DFT results

1. a stack of amorphous HfO2 between TiN(001) electrodes: HSE06 (remark: one small model of the interface) Bader charge transfer to the electrode per interface area, in electrons gained -0.64 per nm²